DFT results

| compound | space group | case | functional | remark | result |
|---|---|---|---|---|---|
| GeSi₂C₂Sn | #119 | point defect Bi_{Ge}, site fraction 1/5 | revPBE | - | density of states N(E) averaged over approximately E_F ± 0.4 eV 0.135 states/eV per atom |
| AgAu₇ | #225 | neutral point defect Va_{Ag}, 32-atom host supercell | PBE | - | density of states N(E) averaged over approximately E_F ± 0.4 eV 0.290 states/eV per atom |
| Sc2AlN3 | Cmc21 | (100) surface, 16.0 Å film | PBE | - | ionization potential (IP) 2.70 eV |
| TaTiSe₄ | #187 | neutral point defect Va_{Se} (next to 3 Ta), pure-element reservoirs, 24-atom supercell | PBE+D3(BJ) | - | defect formation enthalpy ΔH_f 2.73 eV |
| TiVC₂ | #166 | (101̄0) surface plane, slab thickness = 3.5 Å | PBE | - | density of states N(E) averaged over approximately E_F ± 0.2 eV 0.423 states/eV per atom |
| In₅P₄As | #44 | - | SevenNet-0 (machine-learned potential) | - | incompressibility 55 GPa |
| BeZnO₂ | #156 | (112̄0) surface plane, slab thickness = 7.4 Å | PBE | - | surface energy γ 0.49 J/m^2 |
| CuInAl | F-43m | (110) surface, 8.6 Å film | PBE | doubtful | density of states N(E) averaged over approximately E_F ± 0.2 eV 0.501 states/eV per atom |